We ran r²SCAN on Sc<sub>6</sub>SbAs<sub>5</sub> (C2/m, monoclinic) and found that its ε′(633 nm) is 8.9 and its dielectric loss factor ε″ at 633 nm wavelength is 14.
When NiCuAu (Cmcm, orthorhombic) is calculated with r²SCAN, the ε′(633 nm) is -7.9 and the dielectric loss factor ε″ at 633 nm wavelength is 19.
When Ba2Au3ZnGe4 (P-4m2) is calculated with r²SCAN, the ε′(633 nm) is -2.1 and the dielectric loss factor ε″ at 633 nm wavelength is 12.
We ran r²SCAN on CaPd3Ga5 (Cmcm) and found that its ε′(633 nm) is -8.8 and its dielectric loss factor ε″ at 633 nm wavelength is 16.
We ran r²SCAN on CeAuIn (P-62m) and found that its ε′(633 nm) is -4.5 and its dielectric loss factor ε″ at 633 nm wavelength is 23.
We ran r²SCAN on Au2ZnSn (Pmmn) and found that its ε′(633 nm) is -6.3 and its dielectric loss factor ε″ at 633 nm wavelength is 20.
When Co5Zn4 (I4/mmm) is calculated with r²SCAN, the ε′(633 nm) is -6.5 and the dielectric loss factor ε″ at 633 nm wavelength is 17.
We ran r2SCAN+rVV10 on ordered YTe<sub>0.5</sub>Se<sub>0.375</sub>S<sub>0.125</sub> (R-3m, rhombohedral) and found that its ε′(633 nm) is -3.1 and its dielectric loss factor ε″ at 633 nm wavelength is 9.9.
When CuP<sub>2</sub> (C2/c, monoclinic) is calculated with r²SCAN, the ε′(633 nm) is 13 and the dielectric loss factor ε″ at 633 nm wavelength is 11.
We ran r²SCAN on VMnCo<sub>4</sub>Si<sub>2</sub> (R-3m, rhombohedral) and found that its ε′(633 nm) is 13 and its dielectric loss factor ε″ at 633 nm wavelength is 15.
We ran r²SCAN on Y<sub>2</sub>Pd<sub>4</sub>AlSn (P-3m1, trigonal) and found that its ε′(633 nm) is -6.4 and its dielectric loss factor ε″ at 633 nm wavelength is 6.6.
When BaCu<sub>6</sub>Si<sub>2</sub> (P4/mmm, tetragonal) is calculated with r²SCAN, the ε′(633 nm) is -8.5 and the dielectric loss factor ε″ at 633 nm wavelength is 13.
When YMg<sub>2</sub>Ga<sub>3</sub> (P-3m1, trigonal) is calculated with r²SCAN, the ε′(633 nm) is -9.0 and the dielectric loss factor ε″ at 633 nm wavelength is 23.
When Sc<sub>2</sub>ZrTe<sub>4</sub> (C2/m, monoclinic) is calculated with r2SCAN+rVV10, the ε′(633 nm) is 7.2 and the dielectric loss factor ε″ at 633 nm wavelength is 7.6.
We ran r²SCAN on Mn2GaN (P63/mmc) and found that its ε′(633 nm) is -0.43 and its dielectric loss factor ε″ at 633 nm wavelength is 20.
We ran r²SCAN on Y<sub>2</sub>CuAuAl<sub>6</sub> (P4mm, tetragonal) and found that its ε′(633 nm) is -0.18 and its dielectric loss factor ε″ at 633 nm wavelength is 28.
When IrCu<sub>4</sub>Zn (Cmmm, orthorhombic) is calculated with r²SCAN, the ε′(633 nm) is -4.5 and the dielectric loss factor ε″ at 633 nm wavelength is 26.
We ran r²SCAN on Ru<sub>2</sub>FeGa (Fm-3m, cubic) and found that its ε′(633 nm) is 0.51 and its dielectric loss factor ε″ at 633 nm wavelength is 34.
When La<sub>4</sub>SbNSe<sub>2</sub> (Cmcm, orthorhombic) is calculated with r2SCAN+rVV10, the ε′(633 nm) is 6.7 and the dielectric loss factor ε″ at 633 nm wavelength is 5.2.
We ran r²SCAN on Y<sub>3</sub>MgRu<sub>2</sub> (P4/mmm, tetragonal) and found that its ε′(633 nm) is -1.6 and its dielectric loss factor ε″ at 633 nm wavelength is 15.
When ordered Zr<sub>0.75</sub>Ti<sub>0.25</sub> (Pmmn, orthorhombic) is calculated with r²SCAN, the ε′(633 nm) is -1.7 and the dielectric loss factor ε″ at 633 nm wavelength is 31.
We ran r²SCAN on Y<sub>2</sub>Pd<sub>4</sub>AlSi<sub>3</sub> (P-4m2, tetragonal) and found that its ε′(633 nm) is -4.1 and its dielectric loss factor ε″ at 633 nm wavelength is 9.5.
We ran r²SCAN on Ca<sub>8</sub>Zn<sub>2</sub>Al (Immm, orthorhombic) and found that its ε′(633 nm) is -8.7 and its dielectric loss factor ε″ at 633 nm wavelength is 8.4.
We ran r²SCAN on Sr<sub>3</sub>La<sub>2</sub>N<sub>4</sub> (C2/m, monoclinic) and found that its ε′(633 nm) is 7.6 and its dielectric loss factor ε″ at 633 nm wavelength is 3.9.
When DyCd<sub>3</sub> (Cmcm, orthorhombic) is calculated with r²SCAN, the ε′(633 nm) is -8.0 and the dielectric loss factor ε″ at 633 nm wavelength is 15.
We ran r²SCAN on Y6In5Sn (Immm) and found that its ε′(633 nm) is -4.5 and its dielectric loss factor ε″ at 633 nm wavelength is 24.
We ran r²SCAN on Sc4RuPd2Sn (R-3m) and found that its ε′(633 nm) is 2.3 and its dielectric loss factor ε″ at 633 nm wavelength is 10.
When ordered CaPtIn<sub>0.5</sub>Ga<sub>1.5</sub> (Cm, monoclinic) is calculated with r²SCAN, the ε′(633 nm) is -2.3 and the dielectric loss factor ε″ at 633 nm wavelength is 15.
When La2Rh2Ge (C2/c) is calculated with r²SCAN, the ε′(633 nm) is 4.1 and the dielectric loss factor ε″ at 633 nm wavelength is 20.
When MgRh<sub>2</sub>Ga<sub>5</sub> (Immm, orthorhombic) is calculated with r²SCAN, the ε′(633 nm) is -3.6 and the dielectric loss factor ε″ at 633 nm wavelength is 21.
We ran r²SCAN on Cu<sub>4</sub>Se<sub>3</sub> (Fd-3m, cubic) and found that its ε′(633 nm) is 2.4 and its dielectric loss factor ε″ at 633 nm wavelength is 0.90.
When La2ScPt3Sn4 (P-4m2) is calculated with r²SCAN, the ε′(633 nm) is 2.5 and the dielectric loss factor ε″ at 633 nm wavelength is 16.